Computed values

Compound	Symmetry	Theory	Remark	Conduction-band effective mass [mₑ]
PbHgZn2Te2Se2	P1, No. 1	HSE	-	0.29
LuZn2SbO6	R3	optB88-vdW	-	0.26
CaS2	Pna2_1, No. 33	mBJ	-	0.94
C5H4N2O2	P2_1/m, No. 11	MS0	doubtful	2.99